Within PBEsol, random substitution of nickel by molybdenum in NiSi in Pnma, No. 62 (Ni-site fraction 6%, overall site fraction 3.1/100) (remark: a cell changed shape, which a film might not allow) is found to have an atomic RMSD from ideal lattice sites of 0.10 Å and a largest eigenvalue of the strain tensor relative to the volume-matched perfect crystal, in any cell, accurate to within 2 points of 3.0 %. wurtzite AlN with Mg on 8.33% of the cation sites and Ti on 8.33% of the cation sites ((0001) film at -2% biaxial strain, one quasi-random Al40Mg4Ti4N48 cell) was studied in r2SCAN+rVV10, where its mean qB(N) equals -2.40 e. Within r2SCAN, interstitial S in bromellite (BeO) (ground-state configuration along the migration path) (remark: a rival form or path lies close; not checked against measurements) is found to have a relaxation volume (charge state +2, electron reservoir at the VBM) of 20.6 Å3 and a trace of the relaxation volume tensor for q = +2, EF at the CBM of 36.4 Å3. Within r2SCAN, the F-N complex (off-center substitutional F at the Mo site, interstitial N) in Mo in Im3̄m, No. 229 (supercell: 108 sites, separation: 2.66 Å, shared host neighbors: none, Mo neighbors: 4 for F, 5 for N) (remark: not checked against measurements; may include binding to the vacancy beside F; the interaction reaches far, so further shells and periodic images may matter) is found to have a binding energy Eb (positive values indicate an attractive interaction) of 0.816 eV. A Ga atom (bonded to 4 O; 3.76 Å from the defect) at an O vacancy (charge 0; the missing O was bonded to 2 In and 2 Zn; nearest metals In at 1.3 Å, Zn at 2.1 Å, In at 2.4 Å, Zn at 3.1 Å and Zn at 3.1 Å) in amorphous multicomponent oxide with In, Ga and Zn cations in a mole ratio of 2:1:3 was studied in r2SCAN (remark: not checked against measurements; a learned potential made the glass; with the core hole its sign may differ), where its initial-state Ga 1s core-level shift (CLS) from the mean Ga binding energy in the defect-free film equals -0.21 eV and its initial-state Ga 1s core-level binding energy shift relative to the same atom in the defect-free structure equals -0.10 eV. A Ga atom (bonded to 4 O; 2.89 Å from the defect) at an O vacancy holding two H (charge 0; as two H on metals; the missing O was bonded to 3 Ga; nearest metals Ga at 2.0 Å, Ga at 2.1 Å, Ga at 2.5 Å, Ga at 3.4 Å and In at 3.5 Å) in non-crystalline In-Ga oxide of metal composition In:Ga = 1:5 was studied in LAK on r2SCAN geometries (remark: such values missed their lab check; a learned potential made the glass), where its gallium-71 quadrupolar coupling C_Q equals -13.5 MHz. gaseous AlMe2(CH2tBu) (name: dimethyl(neopentyl)aluminium) was studied in G0W0@ωB97X-D3(BJ)//ωB97X-D3(BJ) (remark: not checked against measurements), where its binding energy of occupied level 14, counted from the highest, with levels of like energy grouped equals 25.6 eV. An O atom (bonded to 3 Ga at 1.82 to 2.01 Å) in non-crystalline Ga-Zn oxide of metal composition Ga:Zn = 5:1 (defect-free, melt-quenched sample 7) was studied in LAK on r2SCAN geometries (remark: such values missed their lab check; a learned potential made the glass), where its electric quadrupole coupling constant C_Q of the O-17 nucleus equals 4.82 MHz. The reaction In-O-H* + InMe3 → In-O-InMe2* + CH4 (next cycle's ligand exchange; following O-H* + InMe3 → O-InMe2* + CH4 and then O-InMe2* + H2O → O-InMe(OH)* + CH4 and then O-InMe(OH)* + H2O → O-In(OH)2* + CH4; the grafted In is bonded to one O and one OH of the surface) on α-cristobalite SiO2(101) with 4.9 single silanols per nm² (1.63 nm² cell) was studied in HSE06-D3(BJ)//r2SCAN+rVV10 (remark: r2SCAN+rVV10 missed its lab check on barriers; other bonds change too; the reference surface relaxed to a lower form; the starting fragment isn't quite the equation's), where its reverse activation energy relative to the adsorbed products equals 1.96 eV. a 3-atom nickel cluster supported on monolayer PtSe₂ in the 1T phase (lowest-energy structure found, unreacted with the surface) was studied in PBEsol (remark: the same calculation in r2SCAN+rVV10 missed its lab check; rests on an intact structure that is metastable against reacting with the surface), where its cluster binding energy per atom vs. separated adatoms on the surface (positive = bound) equals 0.15 eV, its detachment energy of one atom to an isolated adatom equals 0.51 eV, its energy per atom relative to the bulk metal equals 1.74 eV and its E_bind per atom, free-atom reference (positive = stable) equals 3.72 eV. A hydroxyl's O at interstitial H (charge -1; with two electrons trapped on metals) in amorphous multicomponent oxide with In, Ga and Zn cations in a mole ratio of 1:3:6 was studied in LAK ΔSCF on r2SCAN geometries (remark: a learned potential made the glass; some sites may ionize in a larger cell; some sites include a lasting rearrangement of the glass; most sites are probably less stable than at charge +1), where its O 1s ΔBE spread (1σ over 32 sites) equals 0.58 eV. Within r2SCAN, a Zn atom (bonded to 3 O; to 4 O without the defect; 3.38 Å from the defect) at an O vacancy holding two H (charge +2; as one H on metal and a hydroxyl; the missing O was bonded to 4 Zn; nearest metals Zn at 1.9 Å, Zn at 1.9 Å, Zn at 2.1 Å, Zn at 3.2 Å and Zn at 3.4 Å) in non-crystalline In-Zn oxide of metal composition In:Zn = 1:3 (remark: not checked against measurements; a learned potential made the glass; without the cell's charged background, about 0.2 eV higher per unit of positive charge; with the core hole its sign may differ) is found to have an initial-state Zn 1s core-level shift (CLS) from the mean Zn binding energy in the defect-free film of 1.25 eV and an initial-state Zn 1s core-level binding energy shift relative to the same atom in the defect-free structure of 0.77 eV. A Zr dopant on a La site complexed with interstitial O in hexagonal La₂O₃ (charge +2, spin 1/2, about C1 symmetry, nucleus: O with 1 Zr at 2.10 Å, 1 O at 2.41 Å and 3 La at 2.52 to 2.57 Å, 2.41 Å from the atom with the most spin) was studied in HSE06, where its smallest-magnitude principal value of the ¹⁷O hyperfine tensor equals -1.01 MHz, its intermediate-magnitude principal value of the ¹⁷O hyperfine tensor equals -1.32 MHz, its ¹⁷O HFC principal value Aii (greatest in magnitude) equals -61.6 MHz and its core spin-polarisation contribution to A_iso(¹⁷O) equals 17.5 MHz. Within LAK on r2SCAN geometries, an O atom (bonded to 2 Ga and 1 Zn at 1.83 to 1.95 Å) (the lower in coupling of 2 such) in non-crystalline Ga-Zn oxide of metal composition Ga:Zn = 2:1 (defect-free, melt-quenched sample 5) (remark: such values missed their lab check; a learned potential made the glass) is found to have an electric quadrupole coupling constant C_Q of the O-17 nucleus of -4.11 MHz. gaseous NbEt3 (name: triethylniobium) was studied in ωB97M-V//ωB97X-D3(BJ) (remark: not checked against measurements), where its AIE equals 5.48 eV. Within r2SCAN molecular dynamics, the recoil ejection of H2O from the surface of fluorinated monoclinic HfO2(001), with 7.6 bridging F per nm², then modified (added HF: 5.7 per nm²) (kick along the outward normal to the group H2O as a whole, which has 1 O-Hf bond to the surface and whose O lies 0.31 Å below the highest atom, 1.06 nm² cell at 0 K, one trajectory after a recoil of 1.552 eV) (remark: may be off, as the trajectory didn't conserve energy well) is found to have a mag. moment on the H₂O (atomic spheres, 13.3 fs) of 0.00 Bohr magnetons, a mag. moment on the H₂O (atomic spheres, 29.8 fs) of 0.00 Bohr magnetons, a mag. moment on the H₂O (atomic spheres, 50.8 fs) of 0.00 Bohr magnetons, a mag. moment on the H₂O (atomic spheres, 73.3 fs) of 0.00 Bohr magnetons, a mag. moment on the H₂O (atomic spheres, 100.3 fs) of 0.00 Bohr magnetons and a mag. moment on the H₂O (atomic spheres, 130.3 fs) of 0.00 Bohr magnetons. Within HSE06, a substitutional C dopant complexed with a substitutional S dopant in Ge (at the measured lattice, charge +1, spin 1/2, about C3v symmetry, nucleus: Ge with 1 C at 2.00 Å and 3 Ge at 2.46 to 2.50 Å, 2.0 Å from the atom with the most spin, mean of 3 alike) (remark: the isotropic part lacks core polarization) is found to have a principal HFCC A(⁷³Ge), smallest in magnitude of 11.4 MHz, an intermediate-magnitude principal value of the ⁷³Ge hyperfine tensor of 12.9 MHz and a largest-magnitude principal value of the ⁷³Ge hyperfine tensor of 13.2 MHz. the aqueous cleavage of the Si-C bond of Si(OH)3-CH2F (a cluster model of a low-k film, as made or after a plasma) by F⁻ (3 further explicit waters, etchant at 1 mol/L, associative path) was studied in ωB97M-V/C-PCM//B3LYP-D4 (remark: this method missed its lab check), where its ΔGRC relative to isolated reactants (T = 25 °C) equals 1.0 kJ mol⁻¹, its relative Gibbs energy of TS1 (Si-F formation, 25 °C, separated reactants taken as zero) equals 31.0 kJ mol⁻¹, its Gibbs free energy of the intermediate (adduct) relative to the separated reactants at 25 °C equals 13.7 kJ mol⁻¹, its G(TS2) − ΣG(isolated reactants) for Si–C bond breaking with H transfer at 25 °C equals 118.9 kJ mol⁻¹ and its free energy of the product complex with respect to the isolated reactants at 25 °C equals -80.2 kJ mol⁻¹. Ga on the As site complexed with an As monovacancy in GaAs (μ_tot(q = -2) = 1 μB, μ_tot(q = -3) = 0 μB, q = -2 in a metastable atomic configuration) was studied in HISS (remark: one charge is never the lowest (negative U); the same atoms are lower as another defect; such values missed their lab check), where its 0 K emission peak width (FWHM) for capture of a CBM electron by the -2 charge state equals 0.17 eV and its full width at half maximum of the emission band at 0 K for hole capture at charge -3 equals 0.12 eV. Within HSE06, a F dopant on a N site complexed with a Sn dopant on a Ga site in GaN (energetically preferred configuration in each charge state) (remark: the pair may not be bound; not checked against measurements) is found to have a minimum eigenvalue of the elastic dipole tensor P(q = +3), electron chemical potential at the VBM (positive for a defect that expands the host) of 10.2 eV, an intermediate principal double-force moment of the defect (elastic dipole, positive = expansive), charge +3, Fermi level at the top of the valence band of 22.9 eV and a largest principal value of the elastic dipole tensor in charge state +3 with the Fermi level at the VBM (positive for lattice expansion) of 22.9 eV. An O atom (bonded to 4 In; 3.68 Å from the defect) at interstitial H (charge +1; as a hydroxyl; nearest metals In at 2.5 Å, Ga at 2.5 Å, Zn at 2.9 Å, In at 2.9 Å and In at 3.1 Å) in amorphous In-Ga-Zn oxide (In:Ga:Zn = 5:1:3) was studied in LAK on r2SCAN geometries (remark: such values missed their lab check; a learned potential made the glass; includes a lasting rearrangement of the glass), where its electric quadrupole coupling constant C_Q of the O-17 nucleus equals 3.36 MHz. Within r2SCAN, W on Ga's site in GaAl3P4 in P-43m (an ordered alloy) is found to have a minimum W–P interatomic distance in charge state +2 of 2.36 Å, a tungsten displacement from the lattice site in the +2 charge state of 0.01 Å, a minimum W–P interatomic distance in charge state +1 of 2.39 Å, a tungsten displacement from the lattice site in the +1 charge state of 0.01 Å, a minimum W–P interatomic distance in charge state -1 of 2.37 Å and a tungsten displacement from the lattice site in the -1 charge state of 0.00 Å. Within PBEsol, atomic site-swapping disorder in ScAl₂ in Fd3̄m, No. 227 (S_LRO = 0.01, versus 1 for the ordered crystal and 0 for random site occupancy) (remark: the lattice partly rebuilt itself on relaxing; a cell changed shape, which a film might not allow) is found to have a typical Sc–Sc NN distance of 3.11 Å, a typical distance d(Sc–Al) to the closest Al atom of 2.81 Å and a typical Al–Al NN distance of 2.64 Å. Within DD-PBE0 on HSE06 geometries, a Li dopant on an Al site complexed with a Sc dopant on an Al site in AlN (charge 0, spin 1, about Cs symmetry, nucleus: Al with 4 N at 1.87 to 1.91 Å, 1.91 Å from the atom with the most spin, mean of 2 alike) is found to have a ²⁷Al CQ of 5.87 MHz and a local spin population from Voronoi analysis of 0.002 electrons. C on O's site next to Y on Zr's site in HfZrO4 in Pc (an ordered alloy, in its lowest form at each charge) was studied in HSE06 (remark: its two charges lie on unlike sites or axes; not checked against measurements), where its (+/-) thermodynamic transition level above the valence band edge equals 3.32 eV, its pressure coefficient of the (+1/-1) charge transition level with respect to the valence band edge equals 1 meV/GPa and its pressure coefficient of the energy separation from the (+1/-1) level up to the CBM equals 10 meV/GPa. An In atom (bonded to 5 O; 3.22 Å from the defect) at interstitial H (charge +1; as a hydroxyl; nearest metals Ga at 2.4 Å, In at 2.6 Å, Ga at 2.7 Å, In at 2.7 Å and Ga at 2.8 Å) in non-crystalline In-Ga oxide of metal composition In:Ga = 2:1 was studied in r2SCAN (remark: not checked against measurements; a learned potential made the glass; without the cell's charged background, about 0.2 eV higher per unit of positive charge; with the core hole its sign may differ), where its initial-state In 1s core-level shift (CLS) from the mean In binding energy in the defect-free film equals 0.29 eV and its initial-state In 1s core-level binding energy shift relative to the same atom in the defect-free structure equals 0.06 eV. Within HSE06 on r2SCAN geometries, a Zn atom (bonded to 3 O; 2.81 Å from the defect) at an O vacancy holding two H (charge 0; as two H on metals; the missing O was bonded to 1 Ga and 3 Zn; nearest metals Zn at 1.6 Å, Ga at 2.0 Å, Zn at 2.2 Å, Zn at 2.3 Å and Ga at 3.3 Å) in non-crystalline Ga-Zn oxide of metal composition Ga:Zn = 1:5 (remark: such values missed their lab check; a learned potential made the glass) is found to have a zinc-67 quadrupolar coupling C_Q of 59.1 MHz. A freestanding [100]-oriented nanowire, 0.81 nm in diameter, of ZrAl₃ in I4/mmm, No. 139 (D0₂₃ structure, repeat unit Al₉Zr₃ (12 atoms)) was studied in RPBE on rescaled r2SCAN geometries (remark: functionals differ widely on its moments; its moments gain little, and may vanish with more k-points), where its DOS at EF equals 0.858 states/(eV atom). Within rev-vdW-DF2//r2SCAN+rVV10, the reaction Hf* + F* + Al(CH3)3(g) → Hf(CH3)* + AlF(CH3)2(g) at a top Hf atom (originally bonded to 6 F) on HfF₄ (1̄11) surface (1.78 nm² supercell) (remark: not checked against measurements) is found to have a reaction energy ΔE for taking up the ligand of 0.25 eV. the reaction Al(CH3CH(CH2)CH3)2(dmap)* → Al(CH3CH(CH2)CH3)2* + dmap* on Al-terminated Ni2Al3(10-11) (dmap: 1-dimethylamino-2-propoxide) was studied in RPBE//rev-vdW-DF2, where its reaction barrier measured from the adsorbed reactant equals 0.57 eV and its apparent activation energy relative to the gas-phase reactant equals 0.47 eV. Within PBEsol on r2SCAN geometries, interstitial Mg in Ti2CN in I41/amd (an ordered alloy) (remark: not checked against measurements) is found to have a Mg defect formation energy (reference: elemental bulk Mg) of 8.96 eV. aqueous H₂O₂ with HCl oxidizing the Si-Si bond of the Si native-oxide model cluster SiH(OSiH₃)(SiH₃)-SiH₃ (3 more explicit waters, c(etchant) = 1 mol/L, etchant preassembled, oxidation in one step) was studied in r2SCAN-D4/SMD//B3LYP-D4 (remark: this method missed its lab check; the change with temperature is unreliable), where its base-10 logarithm of the per-bond Eyring rate in s⁻¹ at 80 °C and a pre-associated etchant concentration of 1 mol L⁻¹ equals -0.6.